Computed values

1. BaMg2PAs [P3m1]: DFT (LDA) formation enthalpy -1.0 eV atom⁻¹
2. Zr2Sn [I4/mmm]: rSCAN calculated bandgap 0.0 eV